compound & symmetry & functional & r²SCAN bandgap excluding SOC [eV] \\
\hline
B12 Cl1 Cs3 H12 & R$\bar{3}$m, rhombohedral & r²SCAN & 5.62 \\